Calculated properties

We ran r2SCAN on Pb3S2Se [C2/c, No. 15] (remark: doubtful) and found that its electron effective mass is 0.17 m_e. We ran MACE-MPA-0 (machine-learned potential) on neutral interstitial carbon in GaBa [I4/mmm, No. 139] (64-atom cell, Ba-rich growth conditions) and found that its formation energy E_f is 1.44 eV.